DFT results

[DFT-r2SCAN] alpha-quartz silicon(IV) oxide (remark: doubtful: it includes the strain energy of another functional's geometry): total energy with respect to the P41212 structure = -8.71 meV atom⁻¹
[DFT-PBE] orthorhombic tellurium(IV) oxide [#19] (remark: doubtful: it relaxed to a cell whose proportions differ from the given one's by over 8%): total energy with respect to the P41212 structure = 14.57 meV atom⁻¹
[DFT-PBE] SnF2 [P41212], started as P212121: total energy with respect to the P41212 structure = -0.01 meV atom⁻¹
[DFT-PBE] rutile germanium(IV) oxide [#136] (remark: doubtful: it includes the strain energy of another functional's geometry): total energy with respect to the P41212 structure = 10.98 meV atom⁻¹
[SCAN] O3-sodium ferrite (remark: not the ground state; doubtful: it includes the strain energy of another functional's geometry): total energy with respect to the P41212 structure = -58.23 meV atom⁻¹
[DFT-PBEsol] trigonal carbon dioxide [#152]: total energy with respect to the P41212 structure = 81.17 meV atom⁻¹